First-principles data

| compound | system | theory | remark | result |
|---|---|---|---|---|
| amorphous indium gallium oxide with an atomic In:Ga ratio of 3:1 | In atom (bonded to 6 O; to 5 O without the defect; 3.90 Å from the defect) at an O vacancy (charge 0; the missing O was bonded to 3 In; nearest metals In at 1.7 Å, In at 2.0 Å, In at 2.1 Å, In at 3.7 Å and In at 3.7 Å) | LAK on r2SCAN geometries | such values missed their lab check, which had only other elements; a learned potential made the glass; the structure isn't a minimum in HSE06; it may ionize in a larger cell | ¹¹⁵In quadrupolar coupling constant C_Q -418 MHz |
| low-density amorphous structure of InGaZnO₄ at 4.75 grams per cubic centimetre | In atom (bonded to 5 O; 3.77 Å from the defect) at an O vacancy holding two H (charge 0; as two H on metals; the missing O was bonded to 2 In, 1 Ga and 1 Zn; nearest metals In at 2.0 Å, Ga at 2.3 Å, In at 2.5 Å, Zn at 2.5 Å and Zn at 3.4 Å) | HSE06 on r2SCAN geometries | such values missed their lab check, which had only other elements; a learned potential made the glass | ¹¹⁵In quadrupolar coupling constant C_Q -159 MHz |
| amorphous mixed oxide of indium, gallium and zinc in the atomic proportions 10:1:1 | In atom (bonded to 5 O; 2.50 Å from the defect) at an O vacancy (charge 0; the missing O was bonded to 3 In; nearest metals In at 1.3 Å, In at 1.9 Å, In at 2.5 Å, In at 3.6 Å and In at 3.6 Å) | LAK on r2SCAN geometries | such values missed their lab check, which had only other elements; a learned potential made the glass; includes a lasting rearrangement of the glass | ¹¹⁵In quadrupolar coupling constant C_Q -353 MHz |
| amorphous mixed oxide of indium, gallium and zinc in the atomic proportions 3:1:1 | In atom (bonded to 6 O at 2.07 to 2.51 Å), defect-free, quenched sample 1 | r²SCAN | such values missed their lab check, which had only other elements; a learned potential made the glass | ¹¹⁵In quadrupolar coupling constant C_Q -301 MHz; asymmetry parameter η of the electric field gradient tensor 0.25 |
| amorphous In-Ga-Zn oxide (In:Ga:Zn = 4:2:3) | In atom (bonded to 4 O; to 5 O without the defect; 2.93 Å from the defect) at an O vacancy holding one H (charge +1; as H on metal; the missing O was bonded to 2 In and 1 Ga; nearest metals Ga at 1.6 Å, In at 2.1 Å, In at 2.9 Å, In at 3.1 Å and Ga at 3.2 Å) | LAK on r2SCAN geometries | such values missed their lab check, which had only other elements; a learned potential made the glass | ¹¹⁵In quadrupolar coupling constant C_Q 251 MHz |
| amorphous In₂O₃ | In atom (with a share of the trapped electrons; neighbours O at 2.05, 2.07 and 2.29 Å; nearest metal In at 2.87 Å; 1.62 Å from the defect) at an O vacancy (charge 0; the missing O was bonded to 4 In; nearest metals In at 1.6 Å, In at 1.8 Å, In at 2.2 Å, In at 2.5 Å and In at 3.6 Å) | LAK on r2SCAN geometries | such values missed their lab check, which had only other elements; a learned potential made the glass | ¹¹⁵In quadrupolar coupling constant C_Q -398 MHz; asymmetry parameter η of the electric field gradient tensor 0.80 |
| amorphous indium zinc oxide with an atomic In:Zn ratio of 2:1 | In atom (bonded to 5 O; 3.39 Å from the defect) at interstitial H (charge +1; as a hydroxyl; nearest metals Zn at 2.3 Å, In at 2.6 Å, In at 2.6 Å, Zn at 2.6 Å and In at 2.9 Å) | HSE06 on r2SCAN geometries | such values missed their lab check, which had only other elements; a learned potential made the glass | ¹¹⁵In quadrupolar coupling constant C_Q -93 MHz |
| amorphous mixed oxide of indium, gallium and zinc in the atomic proportions 2:2:1 | In atom (bonded to 5 O at 2.09 to 2.23 Å) (the higher in coupling of 2 such), defect-free, quenched sample 5 | r²SCAN | such values missed their lab check, which had only other elements; a learned potential made the glass | ¹¹⁵In quadrupolar coupling constant C_Q 285 MHz; asymmetry parameter η of the electric field gradient tensor 0.39 |
| amorphous indium zinc oxide with an atomic In:Zn ratio of 1:1 | In atom (bonded to 6 O; 3.36 Å from the defect) at an O vacancy holding two H (charge +2; as one H on metal and a hydroxyl; the missing O was bonded to 2 In and 1 Zn; nearest metals Zn at 1.9 Å, In at 2.0 Å, In at 2.3 Å, In at 3.2 Å and In at 3.4 Å) | LAK on r2SCAN geometries | such values missed their lab check, which had only other elements; a learned potential made the glass | ¹¹⁵In quadrupolar coupling constant C_Q -136 MHz |
| amorphous mixed oxide of indium, gallium and zinc in the atomic proportions 2:1:2 | In atom (neighbours O at 2.06, 2.17, 2.22 and 2.34 Å; H at 1.93 and 1.94 Å; nearest metal In at 2.88 Å; 1.93 Å from the defect) at an O vacancy holding two H (charge 0; as two H on metals; the missing O was bonded to 2 In and 2 Zn; nearest metals In at 2.2 Å, In at 2.2 Å, Zn at 2.6 Å, Zn at 3.1 Å and In at 3.7 Å) | LAK on r2SCAN geometries | such values missed their lab check, which had only other elements; a learned potential made the glass; the sign means little, as η is near 1 | ¹¹⁵In quadrupolar coupling constant C_Q -216 MHz; asymmetry parameter η of the electric field gradient tensor 0.97 |
| amorphous mixed oxide of indium, gallium and zinc in the atomic proportions 2:1:1 | In atom (bonded to 7 O; 2.96 Å from the defect) at interstitial H (charge -1; as a hydroxyl; nearest metals Zn at 2.3 Å, In at 2.6 Å, In at 2.7 Å, In at 3.0 Å and In at 3.0 Å) | LAK on r2SCAN geometries | such values missed their lab check, which had only other elements; a learned potential made the glass; it may ionize in a larger cell; metals trap two of the electrons, and in HSE06 such forms are almost never as stable as charge +1; the sign means little, as η is near 1 | ¹¹⁵In quadrupolar coupling constant C_Q -168 MHz |
| amorphous mixed oxide of indium, gallium and zinc in the atomic proportions 1:3:6 | In atom (bonded to 6 O; 3.67 Å from the defect) at interstitial H (charge -1; as H on metal; nearest metals Zn at 1.7 Å, Zn at 1.7 Å, Zn at 2.9 Å, Ga at 3.0 Å and Zn at 3.3 Å) | HSE06 on r2SCAN geometries | such values missed their lab check, which had only other elements; a learned potential made the glass; usually not the lowest form at this charge; includes a lasting rearrangement of the glass; the sign means little, as η is near 1 | ¹¹⁵In quadrupolar coupling constant C_Q 66 MHz |
| amorphous mixed oxide of indium, gallium and zinc in the atomic proportions 4:1:1 | In atom (neighbours O at 2.11, 2.13, 2.15, 2.22 and 2.27 Å; H at 1.82 Å; nearest metal Zn at 3.17 Å; 1.82 Å from the defect) at interstitial H (charge -1; as H on metal; nearest metals In at 1.8 Å, In at 2.1 Å, Zn at 2.2 Å, Zn at 2.8 Å and Ga at 3.0 Å) | r²SCAN | such values missed their lab check, which had only other elements; a learned potential made the glass; the structure isn't a minimum in HSE06; usually not the lowest form at this charge | ¹¹⁵In quadrupolar coupling constant C_Q 215 MHz; asymmetry parameter η of the electric field gradient tensor 0.44 |
| amorphous indium gallium oxide with an atomic In:Ga ratio of 1:1 | In atom (bonded to 5 O; 2.92 Å from the defect) at interstitial H (charge -1; as H on metal; nearest metals In at 1.9 Å, In at 2.0 Å, Ga at 2.6 Å, In at 2.9 Å and Ga at 3.4 Å) | LAK on r2SCAN geometries | such values missed their lab check, which had only other elements; a learned potential made the glass; usually not the lowest form at this charge; includes a lasting rearrangement of the glass | ¹¹⁵In quadrupolar coupling constant C_Q 334 MHz |
| amorphous indium zinc oxide with an atomic In:Zn ratio of 1:3 | In atom (neighbours O at 2.07, 2.22, 2.27, 2.27 and 2.37 Å; H at 1.73 Å; nearest metal Zn at 2.90 Å; 1.73 Å from the defect) at an O vacancy holding one H (charge -1; as H on metal; the missing O was bonded to 3 In and 1 Zn; nearest metals In at 1.7 Å, Zn at 2.0 Å, Zn at 2.2 Å, Zn at 2.7 Å and Zn at 3.0 Å) | HSE06 on r2SCAN geometries | such values missed their lab check, which had only other elements; a learned potential made the glass; it may ionize in a larger cell; metals trap two of the electrons, and in HSE06 such forms are almost never as stable as charge +1 | ¹¹⁵In quadrupolar coupling constant C_Q -441 MHz; asymmetry parameter η of the electric field gradient tensor 0.07 |
| amorphous In-Ga-Zn oxide (In:Ga:Zn = 3:1:2) | In atom (bonded to 6 O; 3.40 Å from the defect) at an O vacancy (charge 0; the missing O was bonded to 2 In and 1 Ga; nearest metals In at 1.5 Å, In at 1.6 Å, Ga at 2.9 Å, Ga at 3.1 Å and In at 3.4 Å) | LAK on r2SCAN geometries | such values missed their lab check, which had only other elements; a learned potential made the glass; it may ionize in a larger cell; includes a lasting rearrangement of the glass | ¹¹⁵In quadrupolar coupling constant C_Q 225 MHz |